Computed values

Crystal  Space group  System  Functional  Remark  Result  lab value
orthorhombic ordered Ba0.5Sr0.25Ca0.25Te  Cmmm, No. 65  -  GGA-PBEsol  -  mean electronic relative permittivity 6.439; long-wavelength refractive index (mean over directions) 2.537  -
tetragonal Sr2PoS  P4/mmm, No. 123  -  r²SCAN  -  mean electronic relative permittivity 5.179; long-wavelength refractive index (mean over directions) 2.276; birefringence (extraordinary less ordinary index) -0.037  -
monoclinic PbZnK2O4  P2/m, No. 10  -  GGA-PBEsol  doubtful  mean electronic relative permittivity 4.435; long-wavelength refractive index (mean over directions) 2.106  -
tetragonal silver indium telluride  I-42m, No. 121  -  GAM  doubtful  mean electronic relative permittivity 7.524; long-wavelength refractive index (mean over directions) 2.743  AgInTe2 (I-42d): electronic permittivity 11.9 (298 K); AgInTe2 (chalcopyrite, I-42d): refractive index 3.4
BaMgTe2  Cm  -  r2SCAN+D4  -  mean electronic relative permittivity 6.654; long-wavelength refractive index (mean over directions) 2.579  -
RbKAuAs  P21/m  on the lattice of RbKAgAs  r²SCAN  doubtful  mean electronic relative permittivity 6.550; long-wavelength refractive index (mean over directions) 2.559  -
orthorhombic ZrAuAgLi2S4  I222, No. 23  -  r²SCAN  -  mean electronic relative permittivity 5.305; long-wavelength refractive index (mean over directions) 2.303  -
orthorhombic PdKRbBr4  Pmmm, No. 47  applied [001]–[100] shear of +3.38%  GGA-PBEsol  doubtful  mean electronic relative permittivity 3.124; long-wavelength refractive index (mean over directions) 1.768  -
tetragonal Sc2CuAgSe4  I-42m, No. 121  +0.75% uniaxial deformation along [001]  GGA-PBEsol  -  mean electronic relative permittivity 8.379; long-wavelength refractive index (mean over directions) 2.895  -
LiYAuAl  F-43m  -  GGA-PBEsol  doubtful  mean electronic relative permittivity 22.21; mean lattice thermal conductivity at 300 K 4.578 W/(m K); mean lattice thermal conductivity at 300 K with a single isotope of each element 4.594 W/(m K); long-wavelength refractive index (mean over directions) 4.713  -
LaGeN2F  Cmcm  -  r²SCAN  -  mean electronic relative permittivity 4.913; long-wavelength refractive index (mean over directions) 2.216  -
AlInSiS  Cc  -  r²SCAN  -  mean electronic relative permittivity 9.356; long-wavelength refractive index (mean over directions) 3.059  -
orthorhombic potassium selenide  Fdd2, No. 43  -  r²SCAN  -  mean electronic relative permittivity 3.302; long-wavelength refractive index (mean over directions) 1.817  -
monoclinic TiAl4O8  C2/m, No. 12  -  GGA-PBEsol  -  mean electronic relative permittivity 3.766; long-wavelength refractive index (mean over directions) 1.941  -
rhombohedral ordered In0.4Ga0.2Al0.4N  R3m, No. 160  -  GGA-PBEsol  doubtful  mean electronic relative permittivity 6.636; mean lattice thermal conductivity at 300 K 60.63 W/(m K); lattice thermal conductivity across the c axis at 300 K 76.73 W/(m K); lattice thermal conductivity along the c axis at 300 K 28.43 W/(m K); mean lattice thermal conductivity at 300 K with a single isotope of each element 62.47 W/(m K); long-wavelength refractive index (mean over directions) 2.576  -
rhombohedral Ag3K2CsSb2  R-3m, No. 166  at the lattice parameters of RbK2Ag3Sb2  r2SCAN+D3(BJ)-ATM  -  mean electronic relative permittivity 7.694; long-wavelength refractive index (mean over directions) 2.774  -
hexagonal ordered Sn0.5Si0.5O2  P63, No. 173  -  GGA-PBEsol  -  mean electronic relative permittivity 2.507; long-wavelength refractive index (mean over directions) 1.583; birefringence (extraordinary less ordinary index) -0.017  -
Bi4Se3O4  Amm2  -  GGA-PBEsol  doubtful  mean electronic relative permittivity 13.98; long-wavelength refractive index (mean over directions) 3.738  -
Zr3Pt3GeSi2  Imm2  -  GGA-PBEsol  -  mean electronic relative permittivity 16.52; long-wavelength refractive index (mean over directions) 4.064  -
HgZn4Te5  Imm2  -  GGA-PBEsol  doubtful  mean electronic relative permittivity 10.24; mean lattice thermal conductivity at 300 K 3.510 W/(m K); mean lattice thermal conductivity at 300 K with a single isotope of each element 3.560 W/(m K); long-wavelength refractive index (mean over directions) 3.200  -
BaCa2Br6  P-31m  -  r²SCAN  -  mean electronic relative permittivity 2.887; long-wavelength refractive index (mean over directions) 1.699; birefringence (extraordinary less ordinary index) -0.018  -
SrSiO3  Pm-3m  at 10 GPa  HLE16  -  mean electronic relative permittivity 3.540; long-wavelength refractive index (mean over directions) 1.881; birefringence (extraordinary less ordinary index) 0.000  SrSiO3 (monoclinic) at ambient pressure: refractive index 1.599 (at 589 nm, smaller of two listed indices)
triclinic Zn2CdMg3Se6  P1, No. 1  -  GGA-PBEsol  -  mean electronic relative permittivity 5.946; long-wavelength refractive index (mean over directions) 2.438  -
trigonal Nb2SrBa3O9  P-3m1, No. 164  -  EV93  -  mean electronic relative permittivity 4.401; long-wavelength refractive index (mean over directions) 2.098; birefringence (extraordinary less ordinary index) -0.099  -
monoclinic Na3Fr2Br4Cl  C2/m, No. 12  -  r²SCAN  -  mean electronic relative permittivity 2.619; long-wavelength refractive index (mean over directions) 1.618  -
rhombohedral ordered Mg1.5Zn0.5SnO4  R-3m, No. 166  -  GGA-PBEsol  doubtful  mean electronic relative permittivity 4.301; mean lattice thermal conductivity at 300 K 17.51 W/(m K); lattice thermal conductivity across the c axis at 300 K 18.07 W/(m K); lattice thermal conductivity along the c axis at 300 K 16.39 W/(m K); mean lattice thermal conductivity at 300 K with a single isotope of each element 17.96 W/(m K); long-wavelength refractive index (mean over directions) 2.074  -
Zn2GeSiSbP3  P1  on the lattice of Zn2SnSiSbP3  r²SCAN  doubtful  mean electronic relative permittivity 12.18; long-wavelength refractive index (mean over directions) 3.490  -
monoclinic ordered Cs0.5K0.5BiO2  C2, No. 5  -  HLE16  -  mean electronic relative permittivity 3.122; long-wavelength refractive index (mean over directions) 1.767  -
tetragonal Sc2Sr3O5Te  P4/mmm, No. 123  -  r2SCAN+D3(BJ)-ATM  -  mean electronic relative permittivity 4.663; long-wavelength refractive index (mean over directions) 2.159; birefringence (extraordinary less ordinary index) -0.015  -
orthorhombic SiTeS  I212121, No. 24  -  GGA-PBEsol  doubtful  mean electronic relative permittivity 7.668; mean lattice thermal conductivity at 300 K 2.263 W/(m K); mean lattice thermal conductivity at 300 K with a single isotope of each element 2.304 W/(m K); long-wavelength refractive index (mean over directions) 2.769  -
monoclinic CdZnMgSeTe2  C2, No. 5  -  r²SCAN  -  mean electronic relative permittivity 6.391; long-wavelength refractive index (mean over directions) 2.528  -
tetragonal ordered Mg0.6Zn0.4S  I-4m2, No. 119  -  LDA  -  mean electronic relative permittivity 4.918; long-wavelength refractive index (mean over directions) 2.218; birefringence (extraordinary less ordinary index) -0.036  -